Simulation summary

Compound  Space group  System  Theory  Remark  Result
Cu2 F6 Ga1 (100) surface  Pnnm  outermost layer 2 F, subsurface F  r²SCAN  -  site-projected magnetic moment of the outermost Cu atoms 0.42 μ_B
calcium-ferrite-type CaCr2O4 (101) surface  -  outermost layer O, subsurface O and Cr  r2SCAN+U  -  site-projected magnetic moment of the outermost Cr atoms 2.32 μ_B
K1 Se6 U2 (011) surface  Immm  outermost layer a half layer of K, subsurface Se  r2SCAN+rVV10  -  site-projected magnetic moment of the outermost U atoms 1.75 μ_B
ThCr2Si2-type LaCo2P2 (101) surface  -  outermost layer P, subsurface Co  r²SCAN  -  site-projected magnetic moment of the outermost Co atoms 1.08 μ_B
As1 Co1 H1 O5 Sr1 (110) surface  P212121  outermost layer O, subsurface O, Sr and AsO2  r2SCAN+U  -  site-projected magnetic moment of the outermost Co atoms 2.49 μ_B
spinel MnSc2Se4 (110) surface  -  outermost layer a half layer of Se, subsurface a half layer of Sc, a half layer of Se and MnScSe2  r²SCAN  -  site-projected magnetic moment of the outermost Mn atoms 4.25 μ_B
SrNi2(PO4)2  P-1  (010) surface, ending in NiO over O, O, P and O  r2SCAN+U  -  site-projected magnetic moment of the outermost Ni atoms 1.64 μ_B
β-FeB  Pnma  (210) surface, ending in B over Fe  r²SCAN  -  site-projected magnetic moment of the outermost Fe atoms 2.31 μ_B
rokühnite (FeCl2·2H2O)  -  (001) surface plane, outermost layer Cl, subsurface 2 H  r2SCAN+U+rVV10  -  site-projected magnetic moment of the outermost Fe atoms 3.42 μ_B
Ge1 Pr5 Si2 (110) surface  I4/mcm  outermost layer a half layer of Pr2Ge2, subsurface 2 Pr  r²SCAN  4f moments left out  site-projected magnetic moment of the outermost Pr atoms 0.16 μ_B
Co3 Rb2 S4 (112) surface  Ibam  outermost layer S, subsurface Rb  r²SCAN  -  site-projected magnetic moment of the outermost Co atoms 2.06 μ_B
Al6 Co5 Mn1 (001) surface  Cmmm  outermost layer a half layer of MnCo2, subsurface 3 Al  r²SCAN  -  site-projected magnetic moment of the outermost Mn atoms 4.27 μ_B; site-projected magnetic moment of the outermost Co atoms 1.18 μ_B
Co3 Ga1 (010) surface  Pmmn  outermost layer a half layer of Co, subsurface CoGa  r²SCAN  -  site-projected magnetic moment of the outermost Co atoms 1.94 μ_B
Ca2 Cu1 Fe1 O3 S1 (100) surface  P4/nmm  outermost layer Ca2 Cu1 Fe1 O3 S1, subsurface Ca2 Cu1 Fe1 O3 S1  r²SCAN  -  site-projected magnetic moment of the outermost Fe atoms 3.56 μ_B
Eu1 Ga1 (100) surface  C2/m  outermost layer Eu, subsurface Eu and 2 Ga  r²SCAN  -  site-projected magnetic moment of the outermost Eu atoms 6.86 μ_B
Cr1 O4 Sn1 (010) surface  P21/c  outermost layer O, subsurface O and CrSn  r²SCAN  -  site-projected magnetic moment of the outermost Cr atoms 1.01 μ_B
MnRhSb  F-43m  (100) surface, ending in half a plane of Rh over MnSb  r²SCAN  -  site-projected magnetic moment of the outermost Mn atoms 4.05 μ_B
Co3 Ga4 Mn1 (100) surface  P4/mmm  outermost layer a half layer of Ga, subsurface MnCo3  r²SCAN  -  site-projected magnetic moment of the outermost Mn atoms 3.77 μ_B; site-projected magnetic moment of the outermost Co atoms 1.12 μ_B
Cu2 Pd1 Pt3 (10-11) surface  P-3m1  outermost layer a half layer of Pt, subsurface PdCu2  r²SCAN  -  site-projected magnetic moment of the outermost Pd atoms 0.12 μ_B
B19 TiPt (100) surface  -  outermost layer TiPt, subsurface TiPt  r²SCAN  -  site-projected magnetic moment of the outermost Ti atoms 0.66 μ_B
Br3 Rb1 Ti1 (011) surface  P-1  outermost layer RbBr, subsurface 2 Br  r2SCAN+U+rVV10  -  site-projected magnetic moment of the outermost Ti atoms 1.57 μ_B
Ca2 Fe1 O6 Rh1 (11-2) surface  P-1  outermost layer a half layer of O, subsurface Ca2FeRhO2  r²SCAN  -  site-projected magnetic moment of the outermost Rh atoms 0.64 μ_B; site-projected magnetic moment of the outermost Fe atoms 3.37 μ_B
Sr4Mn3O10  Cmce  (100) surface, ending in half a plane of O over 2 O and Sr4Mn3O4  r2SCAN+U  -  site-projected magnetic moment of the outermost Mn atoms 2.44 μ_B
Ba2CrO4  P21/c  (010) surface, ending in half a plane of Ba2O2 over Ba, pattern: 2 of 2 that end so  r2SCAN+U  -  site-projected magnetic moment of the outermost Cr atoms 1.46 μ_B
BaNi2(AsO4)2  R-3  (01-15) surface, ending in O over O  r2SCAN+U  -  site-projected magnetic moment of the outermost Ni atoms 1.64 μ_B
Co1 Mn1 P1 (001) surface  Pnma  outermost layer Mn, subsurface P  r²SCAN  -  site-projected magnetic moment of the outermost Mn atoms 3.84 μ_B
orthorhombic perovskite SrOsO3 (010) surface  -  outermost layer a half layer of Os, subsurface O  r²SCAN  -  site-projected magnetic moment of the outermost Os atoms 0.01 μ_B
Ca2FeO3Cl  P4/nmm  (102) surface, ending in O over Fe, Ca, O and O  r2SCAN+U  -  site-projected magnetic moment of the outermost Fe atoms 3.66 μ_B
hexagonal FeInO3 (10-11) surface  -  outermost layer a half layer of In, subsurface 2 O  r2SCAN+U  -  site-projected magnetic moment of the outermost Fe atoms 3.67 μ_B
Bi2 Ga1 Y6 (10-10) surface  P-62m  outermost layer Y, subsurface Bi  r2SCAN+rVV10  -  site-projected magnetic moment of the outermost Y atoms 0.51 μ_B
beta-Cu2P2O7 (11-1) surface  -  outermost layer O, subsurface O  r²SCAN  -  site-projected magnetic moment of the outermost Cu atoms 0.61 μ_B
Cu9 H2 O20 P4 (01-1) surface  P-1  outermost layer O, subsurface Cu  r²SCAN  -  site-projected magnetic moment of the outermost Cu atoms 0.58 μ_B